Simulation summary

Crystal	Space group	System	Theory	Remark	Result
silver zinc fluoride Ag2ZnF8	P2_1/c, monoclinic	-	HSE	-	high-frequency dielectric constant ε_∞ 2.96; refractive index 1.72; optical anisotropy Δn 0.378; reflectance in the transparent region below the gap 0.070; optical polarizability 13.9 Å³ per formula unit
La2(CN2)3	C2/m, monoclinic	-	r²SCAN	-	first-neighbor distance r(C–N) 1.21 Å; first-neighbor distance r(La–N) 2.49 Å
bismuth magnesium oxide BiMgO3	R3, rhombohedral	-	r²SCAN	-	Bi-projected ⟨ω_ph⟩ 130 cm^-1; Mg-projected ⟨ω_ph⟩ 290 cm^-1; O-projected ⟨ω_ph⟩ 386 cm^-1
gold indium telluride AuIn5Te8	C2, monoclinic	-	r2SCAN+rVV10 and r2SCAN	-	frequency of the most intense IR-active phonon 139 cm^-1; band strength A of the most intense IR absorption 245 km/mol; total infrared absorption intensity 1810 km/mol; highest polar longitudinal optical phonon frequency 188 cm^-1
Ba4OF6	P4_2/nmc, tetragonal	-	r²SCAN	-	u_rms,∥c(Ba, 298 K) 0.098 Å; root-mean-square displacement of barium perpendicular to the c axis at 298 K 0.098 Å; u_rms,∥c(O, 298 K) 0.120 Å; root-mean-square displacement of oxygen perpendicular to the c axis at 298 K 0.103 Å; u_rms,∥c(F, 298 K) 0.121 Å; root-mean-square displacement of fluorine perpendicular to the c axis at 298 K 0.124 Å
strontium cadmium platinum oxide Sr3CdPtO6	R-3c, rhombohedral	-	r²SCAN	-	u_rms,∥c(O, 298 K) 0.081 Å; root-mean-square displacement of oxygen perpendicular to the c axis at 298 K 0.085 Å
LiLaP4O12	C2/c	holes	r2SCAN with spin–orbit coupling	The holes are so heavy that they may hop rather than move in bands, which the calculation assumes	Seebeck coefficient α for a doping density of 1e+18/cm³ at 600 K 870 μV K⁻¹; Seebeck coefficient α for a doping density of 1e+19/cm³ at 600 K 671 μV K⁻¹; Seebeck coefficient α for a doping density of 1e+20/cm³ at 600 K 473 μV K⁻¹; Seebeck coefficient α for a doping density of 1e+21/cm³ at 600 K 274 μV K⁻¹
GdNiO3	Pnma	O 1s core level	r2SCAN+U	-	core-level binding energy referenced to the Fermi level 527.84 eV
calcium lead uranium oxide CaPb2UO6	P2_1/c, monoclinic	-	r2SCAN with spin–orbit coupling	-	thermopower of the undoped material at 900 K assuming DOS-proportional scattering 952 μV K⁻¹
ErPdSb	F-43m	-	r²SCAN	-	mean optical dielectric constant 15.85
W6PCl17	C2, monoclinic	-	r2SCAN+U+rVV10 and PBEsol+U	-	high-frequency dielectric constant ε_∞ 5.02; ionic dielectric constant 1.18; refractive index 2.24; optical anisotropy Δn 0.402; reflectance in the transparent region below the gap 0.147; optical polarizability 77.3 Å³ per formula unit
MnSe2O5	Pbcn, orthorhombic	at T = 300 K	r2SCAN+U	-	size of cubic forces relative to harmonic forces in per cent for classical thermal motion 16; Γ_4ph as a percentage of Γ_total for heat-carrying phonons 21; off-diagonal contribution to lattice thermal conductivity in percent 22